Computed values

According to r2SCAN+rVV10, W(CO)6 adsorbed on bare α-quartz SiO2(0001), closed by siloxane bridges (coverage 0.70 per nm², intact) (remark: not checked against measurements) has an energy of adsorption, negative when adsorption is favorable of -0.37 eV.
According to rev-vdW-DF2, adsorbed layer of H atoms on Ru(10-15) (1.35 nm² cell) has a ΔEf per adsorbate at 0.7 nm^-2 vs. H2(g), mean of -0.63 eV, a ΔEf per adsorbate at 3.0 nm^-2 vs. H2(g), mean of -0.64 eV, a ΔEf per adsorbate at 5.9 nm^-2 vs. H2(g), mean of -0.62 eV, a ΔEf per adsorbate at 8.9 nm^-2 vs. H2(g), mean of -0.58 eV, a ΔEf per adsorbate at 11.8 nm^-2 vs. H2(g), mean of -0.55 eV and a ΔEf per adsorbate at 14.8 nm^-2 vs. H2(g), mean of -0.52 eV.
According to HSE06, vacant O site near the boundary between non-crystalline HfO2 and non-crystalline In2O3 (1.3 Å into the amorphous In2O3 from interface 1) (remark: one site in one model; one charge is only metastable; a nearby site is lower; a lower state of another sort isn't counted; a lower structure may be missing; this method missed its lab check) has a (+2/0) charge transition level above the VBM of amorphous In2O3 of 3.15 eV.
At the transition-state theory on optB88-vdW//r2SCAN+rVV10 level, tricarbonyl(trimethylenemethane)ruthenium adsorbed on a full inhibitor layer of butanethiol (bound by BuSH → C4H9S* + ½ H2; 5.4 per nm²) on bare Pt(111) surface (1.67 nm² cell, gas at 10 Pa) (remark: not checked against measurements; with estimated vibrations) shows a log10 of the fractional coverage of physisorbed or chemisorbed intact molecules in equilibrium with the gas at 250 °C, not counting reactions of -9.2.
According to B2GP-PLYP-D3(BJ)//ωB97X-D3(BJ), the dissociation of SiH2F into SiHF and H in the gas phase (remark: not checked against measurements) has an energy required to break the bond at T = 0 K of 2.48 eV.
At the DD-r2SCAN level, the zinc–silicon complex (Zn_{Ga}–Si_{Ga}) in InGaZnO4 (P2/m) (with its cations ordered, in its lowest form at each charge) (remark: not checked against measurements) shows a relaxation volume in charge state 0 of 0.2 Å^3, a biaxial strain coefficient of the formation energy, (001) plane, tensile strain positive, charge state q = 0 of 84 meV/% and a ∂E_form/∂ε for [100] uniaxial loading with free lateral relaxation, tensile strain positive, charge 0 of 34 meV/%.
At the HSE06 ΔSCF on r2SCAN+rVV10 geometries level, a surface O atom (bonded to H and 2 Hf, and to Sn of the adsorbate; 0.1 Å above the adsorbate-free surface's top heavy atom) beside the adsorbed product of the step O-H* + Sn(NMe2)4 → O-Sn(NMe2)3* + HNMe2 on hydroxylated monoclinic HfO2 (001) facet with 7.6 μ-OH groups per nm² (coverage 0.95 per nm²) (remark: its lab check passed, but had no case like this; the product may have lower forms) shows a binding energy Eb of the oxygen 1s level with respect to the vacuum level of the surface without adsorbates (calibrated to one measured line) of 537.15 eV and an O 1s binding energy shift relative to the substrate peak of 1.83 eV.
At the r2SCAN ΔSCF on r2SCAN+rVV10 geometries level, a surface Si atom (bonded to 4 Ti and Si, and to Ga of the adsorbate; level with the adsorbate-free surface's top heavy atom) beside intact adsorbed GaEt3 on bare, unpassivated (001) surface of the C54 polymorph of TiSi2 (coverage 0.64 per nm²) (remark: its lab check passed, but had no case like this; the thin slab distorts; the surface is metastable, as it has a lower form; at best metastable, as a reacted form is lower) shows a Si 2p3/2 binding energy (referenced to the Fermi level, calibrated to one measured line) of 99.05 eV, a Si 2p3/2 binding energy shift relative to the substrate peak of 0.08 eV, an initial-state component of the Si 2p3/2 binding energy shift with respect to the substrate line of 0.21 eV and a final-state (screening) contribution to the Si 2p3/2 binding energy shift from the substrate line of -0.13 eV.
At the r2SCAN level, antipolar orthorhombic (Pbca) Hf0.5Zr0.5O2 with Be on 3.12% of the cation sites and compensating vacancies on 1.56% of the O sites (stress-free, one quasi-random Zr16Hf15BeO63 cell) (remark: not checked against measurements) shows a short lattice constant of the pseudocubic cell of 5.015 Å, a second-longest pseudocubic lattice parameter of 5.093 Å and a longest cell edge in the pseudocubic setting of 5.258 Å.
At the r2SCAN+rVV10 level, a top Mn atom (originally bonded to 5 Cl) carrying 2 hfac (the surface has 2 Cl fewer) on (10-14) surface of MnCl2 (1.58 nm² cell) shows a Bader charge of the Mn atom of 1.54 e, a summed ligand Bader charge of -1.67 e, a distance the Mn atom is displaced outwards of 0.41 Å, a minimum Mn-surface bond length of 2.52 Å and a number of surface atoms still bonded to the Mn atom of 3.
At the dielectric-dependent range-separated hybrid r2SCAN level, K_ad on free-standing ML 2H-MoS2 (remark: a shallow level, mostly set by the cell's size; depends on the cell's size; such values missed their lab check) shows an ε(0/+) − Ev of 2.06 eV, an Ec − ε(0/+) of 0.70 eV and a vacuum-aligned ε(+1/0) of -4.60 eV.
At the PBE0-D3(BJ)//ωB97X-D3(BJ) (ωB97X-V for some structures) level, the gas-phase oxidative addition Ru(PhEt) + NH3 → RuH(PhEt)(NH2) (PhEt: ethylbenzene) (remark: the same calculation in ωB97M-V missed its lab check on transition metals' reaction enthalpies) shows a ΔH_rxn at 298 K of -162.5 kJ mol⁻¹.